{"formula": "an extra Ru atom in amorphous Mo2C", "case": "relaxed from the largest voids, mean over sites", "xc": "r²SCAN", "remark": "this method missed its lab check; a learned potential made the glass; single hops understate the barrier to diffusion", "single-hop diffusion barrier, easiest hop [eV]": 2.19, "dissolution energy at the saddle point of the lowest-barrier hop, relative to bulk Ru [eV]": 3.08}